Q: What does r2SCAN+D3(BJ) give for a neutral O vacancy (next to 1 Al) in CdAl2SnO6 [P-3m1] (30-atom cell)?
A: The mean outward shift of the defect site's first shell of neighbours is 0.636 Å and the largest shift of a host atom is 0.686 Å.

Q: What does r2SCAN meta-GGA give for a neutral vacancy on the tellurium sublattice (7-fold site) in SrTe2 [Pnma] (cell size N_atoms = 24)?
A: The mean outward shift of the defect site's first shell of neighbours is -0.024 Å and the largest shift of a host atom is 1.142 Å.

Task: estimate the r2SCAN meta-GGA result for a neutral C vacancy (next to 6 Ta) in HfTa2VC3 [R3m] (28-atom cell).
Answer: mean outward shift of the defect site's first shell of neighbours 0.018 Å and largest shift of a host atom 0.129 Å

Q: What does r2SCAN meta-GGA give for a neutral vacancy on the germanium sublattice in Ba3Ge2Si2 [Immm] (cell size N_atoms = 35)?
A: The mean outward shift of the defect site's first shell of neighbours is -0.016 Å and the largest shift of a host atom is 0.113 Å.

Task: estimate the r2SCAN meta-GGA result for a neutral vacancy on the phosphorus sublattice (8-fold site) in CaRh4P3 [P4/mmm] (cell size N_atoms = 32).
Answer: mean outward shift of the defect site's first shell of neighbours 0.021 Å and largest shift of a host atom 0.085 Å

Task: estimate the r2SCAN meta-GGA result for a neutral vacancy on the yttrium sublattice in scheelite-type YVO4 (cell size N_atoms = 24).
Answer: mean outward shift of the defect site's first shell of neighbours 0.129 Å and largest shift of a host atom 0.255 Å

Q: What does GGA-PBEsol give for neutral aluminum on the gold site (next to 2 Al and 10 Au) in Au5Al [P-62m] (cell size N_atoms = 36)?
A: The mean outward shift of the defect site's first shell of neighbours is -0.038 Å and the largest shift of a host atom is 0.219 Å.

Q: What does GGA-PBEsol give for a neutral vacancy on the tungsten sublattice (site 2 of 2) in WIr2Co [Amm2] (cell size N_atoms = 32)?
A: The mean outward shift of the defect site's first shell of neighbours is -0.006 Å and the largest shift of a host atom is 0.041 Å.

Task: estimate the r2SCAN meta-GGA result for a neutral Cu-on-Rh antisite (11-fold site) in CuRh2Sn2 [Pmma] (30-atom cell).
Answer: mean outward shift of the defect site's first shell of neighbours -0.024 Å and largest shift of a host atom 0.099 Å

Q: What does r2SCAN meta-GGA give for neutral gold on the aluminum site in YAuAgAl [F-43m] (cell size N_atoms = 32)?
A: The mean outward shift of the defect site's first shell of neighbours is 0.098 Å and the largest shift of a host atom is 0.121 Å.

Q: What does GGA-PBEsol give for a neutral vacancy on the lead sublattice (site 6 of 7) in Pb7SnSe3Te5 [P1] (cell size N_atoms = 32)?
A: The mean outward shift of the defect site's first shell of neighbours is -0.034 Å and the largest shift of a host atom is 0.234 Å.

Q: What does r2SCAN meta-GGA give for a neutral vacancy on the strontium sublattice in K2SrCr2O8 [R-3m] (cell size N_atoms = 52) (remark: doubtful: the cell's symmetry or starting geometry may have kept it from a lower structure)?
A: The mean outward shift of the defect site's first shell of neighbours is 0.116 Å and the largest shift of a host atom is 0.116 Å.

Task: estimate the r2SCAN meta-GGA result for neutral sulfur on the bismuth site in Y5Bi4S [I4/m] (cell size N_atoms = 30).
Answer: mean outward shift of the defect site's first shell of neighbours -0.168 Å and largest shift of a host atom 0.298 Å

Q: What does r2SCAN meta-GGA give for a neutral vacancy on the tin sublattice in PdSnS [P213] (cell size N_atoms = 24)?
A: The mean outward shift of the defect site's first shell of neighbours is 0.041 Å and the largest shift of a host atom is 0.151 Å.

Q: What does r2SCAN meta-GGA give for neutral tellurium on the selenium site in K2PbSeTe [P21/m] (cell size N_atoms = 40)?
A: The mean outward shift of the defect site's first shell of neighbours is 0.131 Å and the largest shift of a host atom is 0.169 Å.

Q: What does r2SCAN meta-GGA give for neutral sulfur on the phosphorus site in Y6SnP2S3 [P-1] (cell size N_atoms = 36)?
A: The mean outward shift of the defect site's first shell of neighbours is 0.046 Å and the largest shift of a host atom is 0.054 Å.